When intermetallic Sr2NiPd4Sn3 (P-4m2) is calculated with r2SCAN meta-GGA, the elastic constant C11 is 105 GPa, the elastic constant C12 is 54.6 GPa, the elastic constant C13 is 78.9 GPa, the elastic constant C33 is 112 GPa, the elastic constant C44 is 20.0 GPa and the elastic constant C66 is 14.1 GPa.
When intermetallic ScPd3Au2 (Cmmm) is calculated with r2SCAN meta-GGA, the elastic constant C44 is 66.6 GPa, the elastic constant C55 is 82.1 GPa and the elastic constant C66 is 69.3 GPa.
We ran r2SCAN meta-GGA on intermetallic AgGa8Al2 (P4/mmm) and found that its elastic constant C11 is 85.6 GPa, its elastic constant C12 is 55.1 GPa, its elastic constant C13 is 58.7 GPa, its elastic constant C33 is 72.9 GPa, its elastic constant C44 is -0.2 GPa and its elastic constant C66 is 16.9 GPa.
When intermetallic Y3Mg9Ag2 (Immm) is calculated with r2SCAN meta-GGA, the elastic constant C44 is 5.0 GPa, the elastic constant C55 is 19.1 GPa and the elastic constant C66 is 36.0 GPa.
We ran r2SCAN meta-GGA on Nb2Fe3Co (R-3m) and found that its elastic constant C11 is 291 GPa, its elastic constant C12 is 108 GPa, its elastic constant C13 is 119 GPa, its elastic constant C33 is 324 GPa, its elastic constant C44 is 89.9 GPa and its elastic constant C14 is 11.4 GPa.
When intermetallic CaLaPd2 (Pmc21) is calculated with r2SCAN meta-GGA, the elastic constant C44 is 21.0 GPa, the elastic constant C55 is 24.8 GPa and the elastic constant C66 is 31.9 GPa.
We ran r2SCAN meta-GGA on yttrium chromium silicide (YCrSi2) (Cmcm) and found that its elastic constant C44 is 82.2 GPa, its elastic constant C55 is 58.6 GPa and its elastic constant C66 is 78.1 GPa.
When AlTa4C2S (P-6m2) is calculated with r2SCAN meta-GGA, the elastic constant C11 is 352 GPa, the elastic constant C12 is 86.4 GPa, the elastic constant C13 is 164 GPa, the elastic constant C33 is 334 GPa and the elastic constant C44 is 145 GPa.
When C28H22Cd3O20P4 (P-1) is calculated with r²SCAN+rVV10, the elastic constant C45 is -8.8 GPa, the elastic constant C46 is -1.5 GPa and the elastic constant C56 is 0.6 GPa.
When intermetallic Ca2Pt2ZnIn3 (Cm) is calculated with r2SCAN meta-GGA, the elastic constant C11 is 93.1 GPa, the elastic constant C12 is 57.2 GPa, the elastic constant C13 is 45.1 GPa, the elastic constant C22 is 104 GPa, the elastic constant C23 is 79.1 GPa and the elastic constant C33 is 95.5 GPa.
We ran r2SCAN meta-GGA on intermetallic FeIr3Al4 (P4/mmm) and found that its elastic constant C11 is 432 GPa, its elastic constant C12 is 138 GPa, its elastic constant C13 is 147 GPa, its elastic constant C33 is 428 GPa, its elastic constant C44 is 148 GPa and its elastic constant C66 is 149 GPa.
We ran r2SCAN meta-GGA on calcium lanthanum rhodium arsenide (CaLaRh2As2) (Imm2) and found that its elastic constant C44 is 35.8 GPa, its elastic constant C55 is 24.6 GPa and its elastic constant C66 is 32.2 GPa.
When yttrium titanium niobium germanide (Y2TiNbGe2) (P-4m2) is calculated with r2SCAN meta-GGA, the elastic constant C11 is 150 GPa, the elastic constant C12 is 93.5 GPa, the elastic constant C13 is 55.8 GPa, the elastic constant C33 is 177 GPa, the elastic constant C44 is 65.2 GPa and the elastic constant C66 is 85.5 GPa.
We ran r2SCAN meta-GGA on CrAu2 (C2/m) and found that its elastic constant C44 is 70.3 GPa, its elastic constant C55 is 39.6 GPa, its elastic constant C66 is 72.5 GPa, its elastic constant C15 is 0.2 GPa, its elastic constant C25 is -7.0 GPa and its elastic constant C35 is 14.6 GPa.
When (C6H8N4)Cl2 (C2/m) is calculated with r²SCAN+rVV10, the elastic constant C46 is -8.6 GPa.
When CaAu2S4O16 (C2/m) is calculated with r2SCAN meta-GGA, the elastic constant C11 is 53.8 GPa, the elastic constant C12 is 8.3 GPa, the elastic constant C13 is 1.8 GPa, the elastic constant C22 is 124 GPa, the elastic constant C23 is 27.2 GPa and the elastic constant C33 is 58.9 GPa.
When Sc6InS4 (Cmcm) is calculated with r2SCAN meta-GGA, the elastic constant C44 is 44.4 GPa, the elastic constant C55 is 54.1 GPa and the elastic constant C66 is 81.7 GPa.
When Sr3CaSe4 (Cmmm) is calculated with r²SCAN+rVV10, the elastic constant C11 is 88.8 GPa, the elastic constant C12 is 15.9 GPa, the elastic constant C13 is 40.2 GPa, the elastic constant C22 is 113 GPa, the elastic constant C23 is 16.1 GPa and the elastic constant C33 is 88.3 GPa.
We ran r2SCAN meta-GGA on strontium magnesium zinc fluoride (SrMg2ZnF8) (Cmmm) and found that its elastic constant C44 is 14.5 GPa, its elastic constant C55 is 51.7 GPa and its elastic constant C66 is 14.0 GPa.
When intermetallic Ca2Au2Ga3 (C2/m) is calculated with r2SCAN meta-GGA, the elastic constant C11 is 114 GPa, the elastic constant C12 is 51.2 GPa, the elastic constant C13 is 41.3 GPa, the elastic constant C22 is 125 GPa, the elastic constant C23 is 56.9 GPa and the elastic constant C33 is 100 GPa.
When ZrFeSi (Pnma) is calculated with r2SCAN meta-GGA, the elastic constant C11 is 271 GPa, the elastic constant C12 is 127 GPa, the elastic constant C13 is 71.8 GPa, the elastic constant C22 is 227 GPa, the elastic constant C23 is 100 GPa and the elastic constant C33 is 272 GPa.
We ran r2SCAN meta-GGA on intermetallic MgHfZnIn (Pmmm) and found that its elastic constant C11 is 152 GPa, its elastic constant C12 is 69.9 GPa, its elastic constant C13 is 60.5 GPa, its elastic constant C22 is 159 GPa, its elastic constant C23 is 40.6 GPa and its elastic constant C33 is 140 GPa.
When yttrium cobalt bromide (Y6CoBr10) (P-1) is calculated with r²SCAN+rVV10, the elastic constant C45 is 3.0 GPa, the elastic constant C46 is -1.5 GPa and the elastic constant C56 is -0.5 GPa.
We ran r2SCAN meta-GGA on rubidium hafnium hydride (Rb2HfH6) (Ama2) and found that its elastic constant C11 is 110 GPa, its elastic constant C12 is 16.5 GPa, its elastic constant C13 is 12.7 GPa, its elastic constant C22 is 55.2 GPa, its elastic constant C23 is 19.9 GPa and its elastic constant C33 is 60.1 GPa.